Compound	Symmetry	Method	Theoretical band gap including spin-orbit coupling [eV]
CoSnGe	F-43m	r2SCAN	0.00
BaSnBi2	Cmcm	HSE06	0.00
Ba3Pt2In	P21/c	r2SCAN	0.00
Ba6IrAg3	P21/c	r2SCAN	0.00
Pd4TlSb2As	Imm2	r2SCAN	0.00
Y3RhPt2In2Ge	Amm2	r2SCAN	0.00
Cs2NaHgF6	Fm-3m	r2SCAN	0.00
Th2AsI2	P-3m1	r²SCAN+rVV10	0.00
Fe5Pt4	I4/mmm	r2SCAN	0.00
Ca2Pt2InGa3	Cm	r2SCAN	0.00
HfCuGe	P63/mmc	r2SCAN	0.00
Ti2Ir3Sn2	R3m	r2SCAN	0.00